First-principles data

crystal	space group	case	functional	remark	change in defect formation energy at -2% biaxial strain in the (001) plane for charge state 0 [meV]
monoclinic HfO2	P21/c	Si on Hf's site next to Ti on Hf's site, in its lowest form at each charge	HSE06	it may have changed its form; not checked against measurements	-719